Ru(chd)(CO)3 adsorbed on Ru/Si-terminated CsCl-type RuSi(110), chd: 1,3-cyclohexadiene
functional: rev-vdW-DF2
longest Ru–C bond in the adsorbed species: 2.24 angstrom
longest C-C bond length in the adsorbate: 1.53 angstrom
d(C–O) in the adsorbate: 1.15 angstrom

Ru(cymene)(chd) adsorbed on Ru(0001) precovered with 3.8 NH per nm², 1.59 nm² cell, chd: 1,3-cyclohexadiene, cymene: p-cymene
functional: rev-vdW-DF2
longest Ru–C bond in the adsorbed species: 2.27 angstrom
longest C-C bond length in the adsorbate: 1.54 angstrom